Crystal  Space group  Case  Method  Remark  Result
gaseous MoHF⁺  -  quartet, cation of: fluorohydridomolybdenum  ωB97X-D3(BJ)  -  Mo–H interatomic distance 1.667 Å; Mo–F interatomic distance 1.798 Å; bond angle ∠(F–Mo–H) 117 deg
gas-phase dissociative attachment (e + La(SH)2 → SH + La(SH)⁻)  -  -  B2GP-PLYP-D3(BJ)//ωB97X-D3(BJ)  not checked against measurements; spin-contaminated  thermochemical threshold E_th(0 K) 3.08 eV
CHCHCHCCCHO adsorbed on Ir(211)  -  -  rev-vdW-DF2  -  minimum adsorbate–surface C–Ir distance 2.02 Å; minimum adsorbate–surface O–Ir distance 2.11 Å; maximum C–C bond distance in the adsorbate 1.48 Å; carbon–oxygen bond length in the adsorbate 1.27 Å
polar orthorhombic (Pca21) HfO2  -  (001) film at -2% biaxial strain, uniform polarization reversal with oxygen crossing the cation planes, through Pbcm  r2SCAN+rVV10  this method missed its lab check; real films switch at far lower fields  intrinsic coercive field from the maximum slope of the switching path, forward 18.1 MV/cm; intrinsic E_c from the steepest slope of the path (backward) 18.1 MV/cm
a-In–Ga–Zn–O with cation ratio In:Ga:Zn = 3:1:1  -  O atom (neighbours In at 2.11 Å (which has 5 O), In at 2.13 Å (6 O), In at 2.26 Å (7 O), In at 2.31 Å (6 O); 2.81 Å from the defect) at an O vacancy (charge +1; the missing O was bonded to 3 In; nearest metals In at 2.0 Å, In at 2.1 Å, In at 2.3 Å, In at 3.3 Å and Ga at 3.6 Å)  HSE06 on r2SCAN geometries  a learned potential made the glass; it may ionize in a larger cell; this form is never the stable one in HSE06  s contribution to the local spin moment in the PAW sphere 0.004 electrons; p-orbital spin population in the atom's PAW sphere 0.024 electrons
SiI2* → SiI* + I* on Si-terminated C54-TiSi2(111) (17.6 preadsorbed Si/nm²)  -  1.36 nm² surface supercell  RPBE//rev-vdW-DF2  the surface itself rearranges; the layer rearranges into a lower form than its reference; the layer has a lower arrangement that the search missed; the search may have missed a lower arrangement of the layer  activation energy (E_a) relative to the adsorbed reactant state 0.71 eV; reverse activation barrier from the separately adsorbed products 0.97 eV
Si-doped InP (F-43m, 3.1×10²⁰ cm⁻³, 1.56% of P sites substituted)  -  ordered neutral dopants, r2SCAN+rVV10 lattice parameters of the pristine host, spin-orbit coupling neglected  TASK on r2SCAN geometries  not checked against measurements  depth of the Fermi level below the VBM 0.105 eV; Fermi level position below the conduction band minimum 1.844 eV
pristine Mo(110)  -  O atom (in OH; bonded to H, and to 3 Mo of the surface) of reacted H2O (split into OH (on Mo) and H (on Mo)), surface concentration Γ = 0.89 nm⁻²  r2SCAN ΔSCF on r2SCAN+rVV10 geometries  not checked against measurements; other products may be lower  shift in O 1s core ionisation energy (binding energy plus adsorbate-free surface work function) relative to oxygen attached to 2 H in H2O gas -2.88 eV; O 1s BE shift due to initial-state effects, relative to O with bonds to 2 H in H2O vapor, with the adsorbate-free surface's WF added 2.08 eV; screening contribution to the O 1s binding energy shift with respect to O bound to 2 H in gaseous H2O, with the work function of the adsorbate-free surface added -4.96 eV
abstraction MoO2Br2(g) + CH3(g) → MoO2Br(g) + CH3Br(g)  -  -  r2SCAN-D4//ωB97X-D3(BJ)  the same calculation in ωB97M-V missed its lab check on activation energies; the saddle lies below the separated products  activation enthalpy ΔH‡ at 298 K for the doublet pathway from isolated reactants 29.0 kJ/mol
amorphous InGaZnO4 generated with a cooling rate of 270 K/ps  -  O atom (bonded to 2 In and 2 Zn; to 3 In and 1 Zn without the defect; 2.26 Å from the defect) at an O vacancy holding one H (charge +1; as H on metal; the missing O was bonded to 1 In and 3 Zn; nearest metals Zn at 1.9 Å, Zn at 2.3 Å, In at 2.6 Å, Zn at 2.9 Å and Ga at 3.2 Å)  r²SCAN  such values missed their lab check; a learned potential made the glass; includes a lasting rearrangement of the glass  ¹⁷O QCC (C_Q) 2.66 MHz; asymmetry η_Q of the quadrupole coupling tensor 0.84
tetragonal WSi2 (tungsten disilicide)  I4/mmm  La substituting for W  r²SCAN  -  La Bader charge 0.82 e; La magnetic moment 0.0 μB; relaxation volume 22.1 Å3; minimum La-Si distance 2.74 Å; minimum La-W distance 3.26 Å
gas-phase reaction ZrCp2Me2 + NH3 → ZrCp2Me(NH2) + CH4  -  -  ωB97M-V//PBE0-D3(BJ)  not checked against measurements; the barrier from the reactants' complex may be much higher  one-step activation enthalpy at 298 K relative to the separated reactants 71.1 kJ/mol; Gibbs free energy of activation at 298 K and 1 bar (one step, relative to separated reactants) 120 kJ/mol; Gibbs free energy of activation at 500 K and 1 bar (one step, relative to separated reactants) 153 kJ/mol; Gibbs free energy of activation at 700 K and 1 bar (one step, relative to separated reactants) 186 kJ/mol
reaction TaI* → Ta* + I* on N-terminated ε-TaN(10-11)  -  -  RPBE//rev-vdW-DF2  -  activation energy (E_a) relative to the adsorbed reactant state 0.72 eV
reaction Mo(N(CH3)2)N* + H* → MoN* + HN(CH3)2* on Mo/N-terminated β-Mo2N(001)  -  -  harmonic transition-state theory on optB88-vdW//rev-vdW-DF2  the same calculation in rev-vdW-DF2 missed its lab check on barriers; the saddle is only one stage's, and another may be higher; DFT didn't follow the whole path  lg(k_f/s⁻¹) at 200 °C, site-normalised, unit coverages -6.3; lg(k_f/s⁻¹) at 300 °C, site-normalised, unit coverages -3.0; lg(k_f/s⁻¹) at 400 °C, site-normalised, unit coverages -0.7; log10 of the reverse rate constant in s⁻¹ at 300 °C, per site at unit coverages 5.3
one Au atom on free-standing monolayer h-BN with a single B vacancy, at 2% biaxial tension  -  -  HSE06+rVV10 on r2SCAN+rVV10 geometries  not checked against measurements; assumes that the spin changes freely; leaving the opening costs more  barrier to cross the sheet from its landing position 0.74 eV
hydroxylated (101) surface of α-cristobalite SiO2, 4.9 OH nm⁻², all single silanols  -  reaction O-Mo(NtBu)2(NMe2)* + H2O → O-Mo(NtBu)(NHtBu)(NMe2)(OH)* (addition across a double bond; following O-H* + Mo(NtBu)2(NMe2)2 → O-Mo(NtBu)2(NMe2)* + HNMe2; the grafted Mo is bonded to one O of the surface), surface cell area 1.63 nm²  rev-vdW-DF2//r2SCAN+rVV10  not checked against measurements  adsorption energy prior to reaction, negative for binding -0.17 eV; ΔE_rxn from the separated reactants to the product 0.07 eV; energy of the product at the best site found, relative to the separated reactants -0.31 eV
MoO2Cl2 adsorbed on fluorinated rutile SnO2(110), with 4.7 terminal F and 4.7 bridging F per nm²  -  coverage 0.78 per nm², intact  r2SCAN+rVV10  at best metastable, as a reacted form is lower in r2SCAN+rVV10  distortion energy of the surface on adsorption 1.26 eV; ΔE_def of the adsorbate 1.10 eV; interaction energy of the strained adsorbate and surface in the distortion/interaction analysis -3.09 eV; E_ads,nl (nonlocal dispersion part of the adsorption energy) -0.42 eV; ΔZPE of adsorption 0.04 eV; highest harmonic ν̃ of the adsorbate 1045 cm^-1
bare W(110) surface  -  reaction MoCp2H2 → MoH(C5H5)2* + H* (MoCp2H2 = bis(cyclopentadienyl)dihydridomolybdenum) at a full inhibitor layer of (dimethylamino)trimethylsilane (bound by SiMe3(NMe2) → SiC5H14N* + ½ H2; 2.0 per nm²), 1.48 nm² surface unit cell  r2SCAN+rVV10  not checked against measurements; the inhibitors move aside, over an unknown barrier; the top may be a constrained point on the way into the layer  transition-state energy relative to the separated reactants 0.39 eV; change in transition-state energy on inhibition, inhibited minus uninhibited, most favourable site on each surface 5.45 eV
amorphous Al2O3 surface bearing 7.2 OH groups per nm²  -  reaction [C6H5N]H* + Hf(NMe2)4 → [C6H5N]Hf(NMe2)3* + HNMe2 (Hf(NMe2)4 = tetrakis(dimethylamido)hafnium) at a full inhibitor layer of aniline (bound by aniline + OH* → C6H6N* + H2O; 4.5 per nm²), less one molecule per cell,, 1.11 nm² supercell, gas pressure 10 Pa  transition-state theory on rev-vdW-DF2//r2SCAN+rVV10  not checked against measurements; one patch of a glass that a learned potential made; the slab has a lower form; with estimated vibrations  activation energy of the reaction from the adsorbed state, from the local Arrhenius slope at 250 °C 1.85 eV; log10 k_fwd (k_fwd in s⁻¹, adsorbed reactant) at 250 °C -8.9; common logarithm of the rate coefficient for the reverse process (per second) at 250 °C 9.9; log10 of the reactive sticking coefficient at 250 °C -23.1
first transition state in the aqueous cleavage of the Si-Cl bond of Si(OH)3-Cl by water  -  3 further explicit waters, in pure water, associative path; at this point: Si-O forms  B3LYP-D4/C-PCM  -  Si–Cl distance to the leaving group 2.165 Å; abs(ν_imag) 150 cm^-1; r(Si–O, forming) 2.238 Å; angle between the forming bond and the leaving-group bond 176 deg
3R-molybdenum disulfide  R3m  Sb substituting for Mo, each chemical potential set to the energy per atom of the pure element  HSE06  a hybrid suits this metal reservoir poorly; not checked against measurements  formation energy with the Fermi level at midgap 5.35 eV; ground-state defect charge for E_F − E_V = E_g/2 -1 e; formation energy at the VBM for charge state 0 5.86 eV; formation energy at the VBM for charge state -1 6.02 eV
aqueous-phase reaction of two molecules of HF with the low-k SiCOH model cluster SiF3–CH3 that breaks the Si–C bond  -  3 extra explicit H2O, [preassociated etchant] = 1 M, associative mechanism  r2SCAN-D4/SMD//B3LYP-D4  this method missed its lab check  G(reactant complex) − G(separated reactants) at 25 °C 26.0 kJ/mol; ΔG at 25 °C from the separated reactants to the first transition state (Si–F bond formation with hydrogen transfer) 38.8 kJ/mol; ΔG(INT) vs. separated reactants (adduct, 25 °C) 30.4 kJ/mol; Gibbs energy of the second transition state relative to the separated reactants (Si-F forms, Si-C breaks and H transfer, 25 °C) 123.0 kJ/mol; G(product complex) − G(separated reactants) at 25 °C -94.1 kJ/mol
Si0.5Ge0.5(100)-(2×1):H (1 H per dimer atom)  -  reaction Ge-H* + Hf(NMe2)4 → Ge-Hf(NMe2)3* + HNMe2 (Hf(NMe2)4 = tetrakis(dimethylamido)hafnium), 1.22 nm² supercell, gas pressure 10 Pa  transition-state theory on optB88-vdW//r2SCAN+rVV10  r2SCAN+rVV10 missed its lab check on sticking probabilities; one random arrangement of the alloy  log10 of the site-normalized net reaction rate in s⁻¹ at 150 °C, with competing channels neglected 3.4; log10 of the site-normalized net reaction rate in s⁻¹ at 250 °C, with competing channels neglected 2.3; log10 of the site-normalized net reaction rate in s⁻¹ at 350 °C, with competing channels neglected 1.6; log10 of the site-normalized net reaction rate in s⁻¹ at 450 °C, with competing channels neglected 1.1
CsCl-type NiAl(110) / 4 atomic planes of bcc Ta(110) / CsCl-type NiAl(110) junction  -  listed from the bottom up, matched at 4:6:4 surface cells, each crystal's close-packed rows turned from the last one's by 16° then 16°  r²SCAN  an idealized interface  interlayer spacing (between the lower NiAl and the Ta) 2.31 Å; Al–Ta distance of closest approach between the Ta interlayer and the NiAl beneath it 2.77 Å; Ni–Ta distance of closest approach between the Ta interlayer and the NiAl beneath it 2.67 Å